Calculated properties

We ran HSE06 on Fe on Al's site in InAl3P4 (P-43m) (an ordered alloy) and found that its minimum Fe–P interatomic distance in charge state 0 is 2.38 Å, its off-center displacement of Fe (charge state 0) is 0.00 Å, its minimum Fe–P interatomic distance in charge state -1 is 2.40 Å and its off-center displacement of Fe (charge state -1) is 0.00 Å.